r2SCAN meta-GGA run on La2Lu2N3F3 (Pm) finished: mean distance from the Lu site to its first shell of neighbours = 2.405 Å